First-principles data

When a shorted capacitor of wurtzite ZnO (0001) between Au(111) electrodes (8 cation planes thick, fcc Au strained to fit the film, abrupt single-domain model) is calculated with HSE06 band edges on the r2SCAN+rVV10 line-up (remark: this method missed its lab check; an electrode reconstructed; carriers spilled into the film in r2SCAN+rVV10, so barriers and fields reflect a pinned band edge, not the interface), the electron barrier Φe at the interface with negative bound polarization charge is 1.00 eV, the Schottky barrier for electrons ΦBn (P toward the contact) is 0.42 eV, the hole Schottky barrier height with polarization pointing away from the interface is 1.56 eV and the p-type Schottky barrier with polarisation pointing towards the interface is 2.14 eV.
We ran r2SCAN+rVV10 on a shorted capacitor of wurtzite Al0.67Sc0.33N (0001) between Pt(111) electrodes (8 cation planes thick, ordered alloy with zigzag chains of the rarer cation, fcc Pt strained to fit the film, abrupt single-domain model, with 1/3 N added for each outermost cation at its top interface, polarized toward the top interface) (remark: the same calculation in HSE06 missed its lab check) and found that its electron barrier Φe at the interface with negative bound polarization charge is 1.82 eV, its Schottky barrier for electrons ΦBn (P toward the contact) is 2.18 eV, its hole Schottky barrier height with polarization pointing away from the interface is 1.49 eV and its p-type Schottky barrier with polarisation pointing towards the interface is 1.13 eV.
We ran PBEsol with a finer k-mesh on r2SCAN+rVV10 geometries on a short-circuited W(110)/Hf0.5Zr0.5O2(001)/W(110) capacitor with a polar Pca2_1 film (8 cation planes thick, ordered alloy, bcc W strained to fit the film, abrupt single-domain model, polarization counted from cubic fluorite, with 1 O added for each outermost cation at its top interface, polarized away from the top interface) (remark: the same calculation in HSE06 missed its lab check) and found that its electron barrier Φe at the interface with negative bound polarization charge is 1.81 eV, its Schottky barrier for electrons ΦBn (P toward the contact) is 1.65 eV, its hole Schottky barrier height with polarization pointing away from the interface is 2.23 eV and its p-type Schottky barrier with polarisation pointing towards the interface is 2.40 eV.
We ran TASK on r2SCAN+rVV10 geometries on a short-circuited Ru(0001)/Hf0.5Zr0.5O2(111)/Ru(0001) capacitor with a polar Pca2_1 film (6 cation planes thick, ordered alloy, hcp Ru strained to fit the film, abrupt single-domain model, polarization counted from cubic fluorite, with Nb in place of all the outermost cations and 1/2 O added for each outermost cation at its top interface, polarized toward the top interface) (remark: the same calculation in HSE06 missed its lab check; the film became distorted at an interface) and found that its electron barrier Φe at the interface with negative bound polarization charge is 2.31 eV, its Schottky barrier for electrons ΦBn (P toward the contact) is 2.19 eV, its hole Schottky barrier height with polarization pointing away from the interface is 3.08 eV and its p-type Schottky barrier with polarisation pointing towards the interface is 3.20 eV.
When a short-circuited Mo(110)/Hf0.5Zr0.5O2(001)/Mo(110) capacitor with a polar Pca2_1 film (8 cation layers thick, ordered alloy under +2% biaxial strain, bcc Mo strained to match the film, abrupt interfaces, single domain, polarization relative to cubic fluorite) is calculated with LDA on r2SCAN+rVV10 geometries (remark: the same calculation in HSE06 missed its lab check), the electron barrier Φe at the interface with negative bound polarization charge is 1.26 eV, the Schottky barrier for electrons ΦBn (P toward the contact) is 1.17 eV, the hole Schottky barrier height with polarization pointing away from the interface is 2.71 eV and the p-type Schottky barrier with polarisation pointing towards the interface is 2.80 eV.
When polar o-phase (Pca21) Hf0.5Zr0.5O2(001) with TaN(110) top and bottom contacts shorted together (cation-ordered monodomain film of 8 cation layers, rocksalt TaN electrodes strained to the film lattice, sharp interfaces, P relative to cubic fluorite) is calculated with RPBE on r2SCAN+rVV10 geometries (remark: the same calculation in HSE06 missed its lab check), the electron barrier Φe at the interface with negative bound polarization charge is 1.48 eV, the Schottky barrier for electrons ΦBn (P toward the contact) is 0.88 eV, the hole Schottky barrier height with polarization pointing away from the interface is 2.66 eV and the p-type Schottky barrier with polarisation pointing towards the interface is 3.26 eV.
When a shorted capacitor of wurtzite Zn0.67Mg0.33O (0001) between Al(111) electrodes (8 cation planes thick, ordered alloy with zigzag chains of the rarer cation, fcc Al strained to fit the film, single domain) is calculated with r2SCAN+rVV10 (remark: the same calculation in HSE06 missed its lab check; an electrode reconstructed; an interface reacted; carriers spilled into the film in r2SCAN+rVV10, so barriers and fields reflect a pinned band edge, not the interface), the electron barrier Φe at the interface with negative bound polarization charge is -0.30 eV, the Schottky barrier for electrons ΦBn (P toward the contact) is -0.31 eV, the hole Schottky barrier height with polarization pointing away from the interface is 2.44 eV and the p-type Schottky barrier with polarisation pointing towards the interface is 2.45 eV.
We ran r2SCAN+rVV10 on a shorted MIM capacitor with a wurtzite Al0.67Sc0.33N(0001) dielectric and Mo(110) electrodes (single-domain ordered alloy film of 6 cation planes, less abundant cation in zigzag chains, atomically sharp contacts to bcc molybdenum strained to the film) (remark: the same calculation in HSE06 missed its lab check; the film is so thin that its interfaces distort its middle) and found that its electron barrier Φe at the interface with negative bound polarization charge is 0.91 eV, its Schottky barrier for electrons ΦBn (P toward the contact) is 1.42 eV, its hole Schottky barrier height with polarization pointing away from the interface is 2.36 eV and its p-type Schottky barrier with polarisation pointing towards the interface is 1.85 eV.
When a shorted MIM capacitor with a wurtzite AlN(0001) dielectric and Ir(111) electrodes (ferroelectric: 8 cation layers, single domain, electrodes: FCC Ir strained to the ferroelectric, interfaces: abrupt) is calculated with PBEsol with a finer k-mesh on r2SCAN+rVV10 geometries (remark: the same calculation in HSE06 missed its lab check), the electron barrier Φe at the interface with negative bound polarization charge is 2.68 eV, the Schottky barrier for electrons ΦBn (P toward the contact) is 2.89 eV, the hole Schottky barrier height with polarization pointing away from the interface is 1.55 eV and the p-type Schottky barrier with polarisation pointing towards the interface is 1.33 eV.
We ran PBEsol on r2SCAN+rVV10 geometries on a shorted capacitor of tetragonal (P4mm) PbZr0.5Ti0.5O3 (001) between IrO2-ended SrIrO3(001) electrodes (17 cation planes thick, ending in PbO, ordered alloy, cubic perovskite SrIrO3 strained to fit the film, abrupt single-domain model) (remark: the same calculation in HSE06 missed its lab check; sensitive to spin) and found that its electron barrier Φe at the interface with negative bound polarization charge is 1.60 eV, its Schottky barrier for electrons ΦBn (P toward the contact) is 0.50 eV, its hole Schottky barrier height with polarization pointing away from the interface is 0.81 eV and its p-type Schottky barrier with polarisation pointing towards the interface is 1.91 eV.
We ran spin-polarized r2SCAN+rVV10 on geometries relaxed without spin on a short-circuited SrRuO3/PbTiO3/SrRuO3 (001) capacitor with a tetragonal P4mm film and SrO-terminated electrodes (single-domain TiO2-terminated slab at -2% biaxial misfit strain, 17 cation layers thick, cubic perovskite SrRuO3 constrained to the slab's in-plane lattice, abrupt contacts) (remark: the same calculation in HSE06 missed its lab check; sensitive to spin; carriers spilled into the film in r2SCAN+rVV10, so barriers and fields reflect a pinned band edge, not the interface) and found that its electron barrier Φe at the interface with negative bound polarization charge is 1.52 eV, its Schottky barrier for electrons ΦBn (P toward the contact) is -0.44 eV, its hole Schottky barrier height with polarization pointing away from the interface is 0.44 eV and its p-type Schottky barrier with polarisation pointing towards the interface is 2.41 eV.
We ran PBEsol with a finer k-mesh on r2SCAN+rVV10 geometries on a short-circuited SrVO3/BaTiO3/SrVO3 (001) capacitor with a tetragonal P4mm film and SrO-terminated electrodes (single-domain TiO2-terminated slab, 17 cation layers thick, cubic perovskite SrVO3 constrained to the slab's in-plane lattice, abrupt contacts) (remark: the same calculation in HSE06 missed its lab check; sensitive to spin; carriers spilled into the film in r2SCAN+rVV10, so barriers and fields reflect a pinned band edge, not the interface) and found that its electron barrier Φe at the interface with negative bound polarization charge is 0.30 eV, its Schottky barrier for electrons ΦBn (P toward the contact) is -0.19 eV, its hole Schottky barrier height with polarization pointing away from the interface is 1.51 eV and its p-type Schottky barrier with polarisation pointing towards the interface is 2.00 eV.